Computed values

MoPt₃P₅ (No. 14) was studied in r2SCAN+rVV10, where its volume equals 15.3 Å³/atom. Within HSE06+D3, CrRuO₅ (No. 15) is found to have a volume of 12.5 Å³/atom.